amorphous HfO₂ with a surface OH density of 6.7 nm⁻², N atom (bonded to 2 C and Si) of intact adsorbed SiH3(NiPr2), areal coverage of 0.84 per square nanometer
functional: PBEsol ΔSCF on r2SCAN+rVV10 geometries
remark: not checked against measurements; one small patch, and a learned potential made the glass
N 1s binding energy shift relative to N bonded to 2 C and Si in gas-phase SiH₃(NiPr₂): -0.75 eV

OH-terminated α-cristobalite SiO₂(101) bearing 4.9 single Si–OH groups per square nanometer, N atom (in C6H19GaN3; bonded to 2 C and Ga) of reacted Ga(NMe2)3 (turned into C6H19GaN3 (with H from the slab, on O)), areal coverage of 0.61 per square nanometer
functional: PBEsol ΔSCF on r2SCAN+rVV10 geometries
remark: not checked against measurements; other products may be lower
core-level N 1s binding-energy shift (relative to N bonded to 2 C and Ga in gaseous Ga(NMe2)3): -0.02 eV

(0001) surface of β-Si₃N₄ with NH₂ and NH coverages of 6.0 and 6.0 nm⁻², N atom (in C2H11AlHfN3; bonded to 2 H, Al and Hf) of the adsorbed product of the step Hf-N-H* + AlMe3 → Hf-N-AlMe2* + CH4 (earlier: HfCl4 binds at N-H and loses Cl as HCl, then NH3 replaces the grafted group's Cl with NH2, releasing HCl (three times)), areal coverage of 0.67 per square nanometer
functional: PBEsol ΔSCF on r2SCAN+rVV10 geometries
remark: not checked against measurements; the product may have lower forms
ΔBE(N 1s) vs. gas-phase NH₃ (reference N bonded to 3 H): -3.62 eV

0.25 ML O(hcp)/Ru(0001)-(2×2), N atom (bonded to 3 F, and to Ru of the surface) of intact adsorbed NF3, areal coverage of 0.99 per square nanometer
functional: RPBE ΔSCF on r2SCAN+rVV10 geometries
remark: not checked against measurements; at best metastable, as a reacted form is lower
work-function-corrected N 1s binding energy shift vs. N with 3 bonded F neighbours in NF₃ vapour (Φ of the adsorbate-free surface added): -4.01 eV